DFT results

At the the study of adsorption in HSE06 (starting from r2SCAN's structures) level, a cubic double perovskite Ba2ZnUO6(110) slab shows an adsorption energy of OH by HSE06 of 1.09 eV.
At the DFT-r2SCAN level, Mg5TeSe4 (space group I-4, tetragonal) shows a volume of 27.5 Å³/atom.
According to r2SCAN+rVV10, a BaIrZn3(010) slab (space group Imma, orthorhombic) has a surface energy of 1.15 J/m2.
According to DFT-r2SCAN, a neutral Sr vacancy in Sr2PdGe (space group Amm2) (Sr-rich) has a formation energy of 1.80 eV.
According to DFT-r2SCAN, a Sc3GeS2(103) slab (space group Immm, orthorhombic) (remark: on (103), next to Ge and Sc) has a barrier to splitting adsorbed H2 in r2SCAN of 0.84 eV, a barrier to splitting gaseous H2 in r2SCAN of 0.618 eV, an energy of H2's fragments side by side in r2SCAN of 0.62 eV and a transition-state energy for splitting H2 in r2SCAN of 0.62 eV.
At the r2SCAN+rVV10 level, MoSb2O6 (space group Fmm2) shows a formation energy of -1.76 eV/atom.
At the DFT-r2SCAN level, PrScO3 (space group Pnma, orthorhombic) shows a bulk modulus of 172 GPa.
According to r2SCAN, at 300 K with vibrations, Y2Cu3Ga5 (space group Ibam, orthorhombic) has a volume at 300 K with vibrations by r2SCAN of 17.34 Å³ per atom.
At the the study of adsorption in HSE06 (starting from r2SCAN's structures) level, a Ca3CdO4(201) slab (space group Cmmm, orthorhombic) shows an adsorption energy of H by HSE06 of 0.63 eV.
According to DFT-r2SCAN, TiP-type HfP has a volume of 18.0 Å³/atom.
According to DFT-r2SCAN, NaBa4B3N6 (space group Im-3m, cubic) has a formation energy of -1.18 eV/atom.
According to DFT-HSE06, epsilon-Bi2O3 (space group Pccn) has a theoretical least direct gap of 3.27 eV. Experimentally, Bi2O3 (β, tetragonal, P-421c) has a band gap of 2.58 eV.
According to DFT (LDA), Ba2Ga2O5 (space group Pbca, orthorhombic) (compare: mixture) has a volume in LDA of 15.02 Å³ per atom and a formation energy in LDA of -2.613 eV per atom.
At the G0W0 from r2SCAN (with r2SCAN's spin-orbit coupling added) level, AgAlTeS (space group Cc, monoclinic) shows a theoretical least direct gap by G0W0 with spin-orbit coupling of 2.66 eV and a theoretical excess of the least direct gap over the band gap by G0W0 with spin-orbit coupling of 0.00 eV.
At the DFT-HSE06 level, LaZnPO (space group P4/nmm, tetragonal) shows a theoretical least direct gap of 1.48 eV, a theoretical band gap with spin-orbit coupling of 1.44 eV, a density of 5.73 g/cm³ and an energy above competing phases of -102 meV/atom. As measured, it has a band gap of 1.5 eV (approximate).
At the r2SCAN+rVV10 level, MoO2(NO3)2 (space group P21/c, monoclinic) shows a bulk modulus of 11 GPa.
According to DFT-r2SCAN, VFeCo4Ga2 (space group R-3m, rhombohedral) has a volume of 11.7 Å³/atom.
At the DFT-PBEsol level, PrNb2Ir2 (space group I4/mmm, tetragonal) shows a formation energy of -0.48 eV/atom.
At the DFT-HSE06 level, SrWN3 (space group C2/c, monoclinic) shows a theoretical least direct gap of 2.48 eV.
At the DFT-r2SCAN level, V_Pd^{0} in LuPdIn (space group P-62m, hexagonal) (Pd-rich) shows a formation energy of 1.53 eV.
At the DFT (LDA) level, Ni3Pt4Ga (space group I4/mmm, tetragonal) shows a formation energy of -0.26 eV/atom.
At the DFT-r2SCAN level, a W11Al4(010) slab (space group P-1, triclinic) shows a work function of 3.97 eV.
According to DFT-r2SCAN, Li4Mg (space group R-3m) has a bulk modulus of 18 GPa.
At the revTPSS level, W7Mo (space group R-3m, rhombohedral) shows a net magnetic moment of 0.00 μB/atom.